Task: estimate the r2SCAN result for NbLiO3 (space group #161) (LiNbO3 structure, sheared on the (0001) plane in the [1-100] direction, all other stresses zero).
Answer: length of the most stretched Nb–O bond at 0% shear strain 2.135 angstrom, length of the most stretched Nb–O bond at 1.4% shear strain 2.167 angstrom, length of the most stretched Nb–O bond at 3.5% shear strain 2.216 angstrom, length of the most stretched Nb–O bond at 7% shear strain 2.299 angstrom, length of the most stretched Nb–O bond at 10.5% shear strain 2.388 angstrom and length of the most stretched Nb–O bond at 12.2% shear strain 2.436 angstrom